DFT results

Pt3SSe2Te3 (Cm)
functional: rVV10
calculated band gap: 0.0 eV